First-principles data

When an N atom (bonded to 2 C and Zr; one of 3 alike) of intact adsorbed Zr(NMe2)4 on α-cristobalite-type SiO₂(101) with a surface fluorine concentration of 4.9 × 10¹⁸ atoms m⁻² (adsorption density 0.61 nm⁻²) is calculated with HSE06 ΔSCF on r2SCAN+rVV10 geometries (remark: its lab check passed, but had no case like this; at best metastable, as a reacted form is lower), the N 1s binding energy (referenced to the vacuum level of the adsorbate-free surface, calibrated to one measured line) is 403.58 eV. When the Ta_Mo–Hᵢ complex in molybdenite (moly disulfide) [P6₃/mmc] (2H polytype, at the measured lattice, charge 0, atom: S with 2 Mo at 2.42 Å and 1 Ta at 2.43 Å, 2.4 Å from the defect) is calculated with r2SCAN ΔSCF (remark: such values missed their lab check, which had only other elements), the S 2p XPS chemical shift relative to the defect-free host is -0.21 eV, the initial-state S 2p binding-energy shift with respect to the pristine crystal is -0.28 eV and the screening contribution to the S 2p binding-energy shift with respect to the pristine crystal is 0.07 eV. When the reaction MoO2I* → MoOI* + O* on Mo(110) precovered with 6.2 O per nm² (1.12 nm² cell) is calculated with rev-vdW-DF2 (remark: this method missed its lab check on clean surfaces' barriers; the layer rearranges into a higher form than its reference, and a lower one may exist), the activation energy (Ea) relative to the adsorbed reactant state is 0.46 eV. We ran PBE0-D3(BJ)/SMD//B3LYP-D4 on the aqueous cleavage of the Si-O bond of Si(OH)3-OGa(OH)2(H2O) (a cluster model of a silicate of Ga) by H3PO4 (3 further explicit waters, etchant at 1 mol/L, associative path) (remark: this method missed its lab check; the change with temperature is unreliable; the metal has fewer neighbors than in many solids, so may react far more easily than its film; the metal may hold too few waters; forms with a further bridge, which can be much lower, were left out) and found that its log10 of the Eyring rate constant per bond (s⁻¹) at 80 °C and 1 M etchant is 2.5 and its log10 of the Eyring rate constant per bond (s⁻¹) at 160 °C and 1 M etchant is 2.9. We ran G0W0@ωB97X-D3(BJ)//ωB97X-D3(BJ) on gaseous Fe(cod) (name: (1,5-cyclooctadiene)iron) (remark: not checked against measurements; spin-contaminated) and found that its binding energy of the occupied level numbered 1 from the HOMO, degenerate sets counted once is 5.8 eV, its binding energy of the occupied level numbered 2 from the HOMO, degenerate sets counted once is 6.1 eV, its binding energy of the occupied level numbered 3 from the HOMO, degenerate sets counted once is 6.8 eV, its binding energy of the occupied level numbered 4 from the HOMO, degenerate sets counted once is 6.9 eV, its binding energy of the occupied level numbered 5 from the HOMO, degenerate sets counted once is 7.8 eV and its binding energy of the occupied level numbered 6 from the HOMO, degenerate sets counted once is 8.7 eV. When a C atom (bonded to 2 O) of intact adsorbed CO2 on amorphous HfO2 with 6.7 F per nm² (coverage 0.84 per nm²) is calculated with PBEsol ΔSCF on r2SCAN+rVV10 geometries (remark: its lab check passed, but had no case like this; one small patch, and a learned potential made the glass; the surface is metastable, as it has a lower form; a bond of the surface opens; less sure, as electrons probably drifted into a level that the hole pulls down), the C 1s binding energy (referenced to the vacuum level of the adsorbate-free surface, calibrated to one measured line) is 296.56 eV. We ran HSE06 ΔSCF on r2SCAN geometries on the Sc_Zr–Ta_Zr complex in monoclinic zirconium(IV) oxide [P2₁/c] (charge 0, atom: O with 1 Ta at 2.04 Å, 2 Zr at 2.16 to 2.27 Å and 1 Sc at 2.39 Å, 2.0 Å from the defect) (remark: such values missed their lab check) and found that its O 1s binding energy shift with respect to the corresponding site in the pristine bulk is 0.05 eV and its O 1s core-level binding energy shift relative to the average over O sites in the perfect crystal is 0.30 eV. When CH3 adsorbed on Ir(100) is calculated with RPBE//rev-vdW-DF2 (remark: the same calculation in rev-vdW-DF2 missed its lab check), the adsorption energy, with more negative values meaning stronger binding is -1.74 eV and the reaction energy of formation from gaseous CH₄ and gaseous H₂ is 0.63 eV. When Al(Me-amd)(C₂H₅)₂ on the Al-terminated Ni₂Al₃(101̄1) surface (Me-amd: N,N'-dimethylacetamidinate) is calculated with optB88-vdW//rev-vdW-DF2 (remark: the same calculation in rev-vdW-DF2 missed its lab check on binding energies), the ΔG_ads (harmonic approximation, 200 °C, 10 Pa) is -0.67 eV, the ΔG_ads (harmonic approximation, 300 °C, 10 Pa) is -0.30 eV and the ΔG_ads (harmonic approximation, 400 °C, 10 Pa) is 0.06 eV. We ran r2SCAN molecular dynamics on the recoil ejection of Br from the surface of Br-modified Si(100) (10.2 Br atoms/nm² added to the clean p(2×2) buckled-dimer surface) (kick along the outward normal to the Br atom, which has 1 Br-Si bond to the surface and is outermost, 1.18 nm² cell at 0 K, one trajectory after a recoil of 3.014 eV, the departing fragment being the kicked atoms with any ligands that hung on them, less any that have broken away) and found that its force pulling the departing fragment back at t = 375.07 fs is 1.31 eV/Å. When the reaction of the HF₂⁻ anion with Si(OSiH₃)F₂–OSiH₃ (model compound for SiO₂) that cleaves the Si–O linkage in water (plus 4 explicit H2O, etchant conc. 1 M, proceeding associatively) is calculated with r2SCAN-D4/SMD//B3LYP-D4 (remark: this method missed its lab check), the ΔG(separated reactants → reactant complex) at 25 °C is 21.5 kJ mol⁻¹, the free energy of intermediate 1 (adduct) at 25 °C with respect to the separated reactants is -4.5 kJ mol⁻¹, the relative Gibbs energy of TS2 (Si-F formation and H transfer, 25 °C, separated reactants = 0) is 17.1 kJ mol⁻¹, the second-intermediate free energy referenced to the free reactants (adduct, 25 °C) is -13.5 kJ mol⁻¹, the free energy of adduct intermediate IM3 with respect to the isolated reactants at 25 °C is -14.4 kJ mol⁻¹ and the relative Gibbs energy of TS4 (Si-O bond breaking, 25 °C, separated reactants set to zero) is 6.5 kJ mol⁻¹. We ran PBEsol ΔSCF on r2SCAN+rVV10 geometries on a surface O atom (bonded to Zn and 2 Ga, and to Hf of the adsorbate; 0.6 Å below the adsorbate-free surface's top heavy atom) beside the adsorbed product of the step O-H* + O-Hf(NEtMe)3* → (O)2Hf(NEtMe)2* + HNEtMe (earlier: Hf(NEtMe)4 binds at O-H and loses NEtMe as HNEtMe) on a-InGaZnO₄ with OH coverage of 6.9 nm⁻² (adsorption density 0.86 nm⁻²) (remark: its lab check passed, but had no case like this; one small patch, and a learned potential made the glass; the surface is metastable, as it has a lower form; the product may have lower forms) and found that its O 1s binding energy (referenced to the vacuum level of the adsorbate-free surface, calibrated to one measured line) is 535.61 eV and its ΔEB(O 1s) relative to the substrate line is 0.96 eV. We ran optB88-vdW//rev-vdW-DF2 on CH₂CCHCHCHCCH_ads on rhodium (100) (remark: the same calculation in rev-vdW-DF2 missed its lab check) and found that its adsorption energy, with more negative values meaning stronger binding is -6.22 eV and its reaction energy of formation from gaseous CH₄ and gaseous H₂ is 5.28 eV. We ran CCSD(T)//ωB97X-D3(BJ) on the gas-phase dissociation ZrCp(OH)2 → Zr(OH)2 + Cp (remark: not checked against measurements; a ground state's spin is unsure) and found that its D_0 is 4.72 eV. We ran RPBE on rescaled r2SCAN geometries on a suspended (110)-oriented film, 0.42 nm in thickness, of osmium monosilicide [Pm3̄m] (2-atomic-layer film with current flowing along [001] at 300 K) (remark: not checked against measurements) and found that its width-normalised ballistic conductance for a chemical potential shift of -0.2 eV is 6.10 G₀/nm, its width-normalised ballistic conductance for a chemical potential shift of -0.1 eV is 5.81 G₀/nm, its width-normalised ballistic conductance for a chemical potential shift of +0.1 eV is 6.05 G₀/nm and its width-normalised ballistic conductance for a chemical potential shift of +0.2 eV is 6.06 G₀/nm. When an N dangling bond (backed by three Ga) with added H near the interface of Si3N4 on GaN(1-100) (0.8 Å into the GaN from interface 1) is calculated with HSE06 (remark: one site in one model; a lower structure may be missing; not checked against measurements), the energy released on binding a free H atom when EF lies at the top of the GaN valence band is 3.80 eV, the energy gain on capture of a neutral H atom from vacuum (Fermi level at the centre of the GaN gap, positive if exothermic) is 4.77 eV and the Eb vs. free H atom (EF = Ec of GaN, > 0 if bound) is 3.16 eV. When the Al_Ti–Y_Ti complex in anatase titanium(IV) oxide (charge -1, spin 1/2, about Cs symmetry, nucleus: O with 3 Ti at 1.92 to 2.00 Å, 2.69 Å from the atom with the most spin, mean of 2 alike) is calculated with DD-PBE0 on HSE06 geometries (remark: this charge is never the stable one), the isotropic hyperfine interaction with the oxygen-17 nucleus is -8.43 MHz, the axial component of the ¹⁷O hyperfine tensor, (A∥ − A_iso)/2 is -6.63 MHz and the integrated spin magnetization in the atom's Voronoi volume is 0.038 electrons. When nickel monoaluminide [Pm3̄m] ([210] tensile deformation with full transverse and shear relaxation) is calculated with r2SCAN (remark: past the first instability in r2SCAN), the energy relative to the unstrained structure at 45% tensile strain is 477.1 meV atom⁻¹. When Co/Si-terminated CoSi₂(110) with adsorbed CH₂CHNH₂ is calculated with rev-vdW-DF2, the shortest C–Si bond length between adsorbate and surface is 1.93 Å, the shortest N–Co bond length between adsorbate and surface is 2.08 Å, the r(C–H) within the adsorbate is 1.10 Å, the internal C-C bond length of the adsorbate is 1.53 Å, the r(C–N) within the adsorbate is 1.51 Å and the longest intra-adsorbate N-H bond length is 1.03 Å. We ran PBEsol on r2SCAN+rVV10 geometries on a shorted capacitor of polar (Pca21) HfO2 (001) between Co-ended CoSi2(001) electrodes (8 cation planes thick, fluorite-type CoSi2 strained to fit the film, abrupt single-domain model, polarization counted from cubic fluorite) (remark: the same calculation in r2SCAN+rVV10 missed its lab check; the electrode is strained by up to 5.6%; includes any change in the interface's bonding) and found that its change in the interfacial barrier EC − EF on ferroelectric switching (P away from minus toward the electrode) is -1.51 eV. We ran PBEsol ΔSCF on HSE06 geometries on an O atom (bonded to 1 H at 0.96 Å, 1 Zn at 2.07 Å and 2 Hf at 2.28 to 2.53 Å; bonded to the added H; 0.3 Å into the amorphous In3GaZn2O8 from the interface) at N on O's site with added H (charge +6; 1.2 Å into the amorphous In3GaZn2O8 from the interface) in a stack of amorphous HfO2 on amorphous In3GaZn2O8 (remark: atoms' shifts narrowly missed their lab check; one small model of the interface; includes a wider rearrangement of the stack; atoms move off their sites) and found that its XPS binding-energy shift of O 1s from the same atom's defect-free value is 2.21 eV, its initial-state part of the defect-induced O 1s BE shift (same atom, with vs. without the defect) is 1.57 eV and its ΔEB^final(O 1s), screening term only, vs. the same atom without the defect is 0.64 eV. When Ru(C6H6)(chd) adsorbed on Al-terminated RuAl(100) precovered with 4.3 C2H5 per nm² (1.61 nm² cell, chd: 1,3-cyclohexadiene) is calculated with rev-vdW-DF2 (remark: this method missed its lab check on clean surfaces), the adsorption energy, with more negative values meaning stronger binding is -0.52 eV and the adsorption energy difference from the bare surface (positive if weaker) is 0.11 eV. When an O atom (bonded to 2 In, 1 Ga and 1 Zn; 2.60 Å from the defect) at interstitial H (charge -1; as H on metal; nearest metals Zn at 1.6 Å, Ga at 1.8 Å, In at 2.8 Å, In at 3.1 Å and In at 3.3 Å) in amorphous In-Ga-Zn oxide (In:Ga:Zn = 2:1:2) is calculated with r2SCAN (remark: not checked against measurements; a learned potential made the glass; usually not the lowest form at this charge; without the cell's charged background, about 0.2 eV higher per unit of positive charge; with the core hole its sign may differ), the O 1s XPS binding energy shift (initial-state approximation) referenced to the mean of all O sites in the defect-free film is 0.19 eV and the change in the atom's initial-state O 1s binding energy on introducing the defect is -0.23 eV. We ran r2SCAN on HSE06 geometries on S_N in wurtzite aluminium nitride [P6₃mc] (charge 0, spin 1/2, about Cs symmetry, nucleus: Al with 3 N at 1.88 to 1.89 Å and 1 S at 2.31 Å, with the most spin) (remark: the isotropic part lacks core polarization) and found that its ²⁷Al Fermi contact coupling A_iso is 225 MHz and its ²⁷Al anisotropic hyperfine constant b (A∥ = a + 2b) is 27.9 MHz. We ran r2SCAN on r2SCAN+rVV10 geometries on a Co atom (in C5H5Co; bonded to 5 C, and to 3 O of the surface) of the adsorbed product of the step O-H* + CoCp2 → O-Co(C5H5)* + CpH on surface-hydroxylated (0001) α-Al₂O₃ (areal density of bridging OH = 15.3 nm⁻²) (adsorption density 0.73 nm⁻²) (remark: the program warned about the relaxation's electronic state; the product may have lower forms; less sure, as electrons probably drifted into a level that the hole pulls down) and found that its net Bader charge of the core-ionized cobalt atom, core-hole charge included is 0.99 e, its spin moment on the cobalt atom in the core-hole final state is 1.42 μB and its increase in the adsorbate's Bader electron population with the core hole (an overestimate of the charge transfer) is 0.60. When the reaction Zr(Me2amd)* + F* + H(Me2amd)(g) → Zr(Me2amd)2* + HF(g) (Me2amd = N,N'-dimethylacetamidinate) at a top Zr atom (originally bonded to 6 F; already out on the surface, 6.4 Å from its lattice site) on ZrO₂(1̄11) (monoclinic, fluorinated surface, 18.0 F/nm²) (on a reconstructed surface, cell area 1.33 nm²) is calculated with rev-vdW-DF2//r2SCAN+rVV10 (remark: not checked against measurements; includes a rearrangement of the surface; the last uptake includes an O atom's return to its site; the surface has many rebuilt forms, and lower ones may exist; the surface is metastable, as it has a lower form), the ΔE_uptake of the ligand is -0.32 eV. When a lone Mo adatom on an octahedrally coordinated (1T) ZrS₂ monolayer is calculated with HSE06//r2SCAN+rVV10 (remark: the same calculation in r2SCAN+rVV10 missed its lab check on barriers; assumes that the spin changes freely along the path), the lowest hopping diffusion barrier is 1.579 eV. When heavily doped BAs (F-43m) with 1.56% substitution of As by Se ([Se] = 5.7×10²⁰ cm⁻³) (neutral dopants in a periodic supercell, undoped r2SCAN lattice parameters, without SOC) is calculated with TASK on r2SCAN geometries (remark: the same calculation in HSE06 missed its lab check), the EF − EV is 1.733 eV, the optical effective mass of electrons m*_opt is 0.325 m0 and the Drude plasma frequency is 1.56 eV. We ran HSE06 on Cr_Ga in α-gallium mononitride (charge -1, spin 2, about C3v symmetry, nucleus: N with 3 Ga at 1.92 Å and 1 Cr at 2.02 Å, 2.02 Å from the atom with the most spin) and found that its isotropic hyperfine parameter A_iso of ¹⁴N is -3.09 MHz, its ¹⁴N dipolar HFCC A_dip (A∥ = A_iso + 2A_dip) is -0.32 MHz, its ¹⁴N NQCC is -1.12 MHz, its asymmetry parameter η is 0.00, its integrated spin magnetization in the atom's Voronoi volume is 0.027 electrons and its l = 0 projected spin population in the atom's PAW sphere is -0.005 electrons. When S on N's site next to interstitial H in BN [F-43m] (charge +1, spin 1/2, about Cs symmetry) is calculated with r2SCAN on HSE06 geometries (remark: this charge is never the stable one), the net spin magnetization summed over all B sites is 0.56 electrons, the net spin magnetization summed over all H sites is 0.13 electrons, the net spin magnetization summed over all N sites is 0.27 electrons and the net spin magnetization summed over all S sites is 0.03 electrons. We ran HSE06 ΔSCF on r2SCAN+rVV10 geometries on a Cl atom (in Cl3Si; bonded to Si; one of 3 alike) of reacted SiHCl3 (split into Cl3HOSi (with OH from the slab, with no bond to the surface) and H (on Ge)) on Ge(100)-(2×1):H,OH with one of each on every dimer and all OH along the same edge of the row (adsorption density 0.78 nm⁻²) (remark: its lab check passed, but had no case like this; other products may be lower) and found that its Cl 2p3/2 binding energy (referenced to the vacuum level of the adsorbate-free surface, calibrated to one measured line) is 205.08 eV. When an ordered monolayer of the thiol C18H38S (R-SH → RS* + ½ H2, R = octadecyl) on bare θ-TaN(0001), ending in Ta (5.38 molecules per nm², 2 per cell) is calculated with BEEF-vdW on rev-vdW-DF2 geometries (remark: this kind of calculation missed its lab check; such changes were mostly too negative), the WF shift vs. uncoated substrate is -2.47 eV.